[GW (G0W0 from PBE)] Be3MgO4 [Pm]: computed E_g (direct) = 8.213 eV
[HSE06@PBE] ordered LiCl0.5I0.5 [R-3m], (10-10) in-plane biaxial strain of -3.6%, no out-of-plane cell relaxation: computed E_g (direct) = 4.152 eV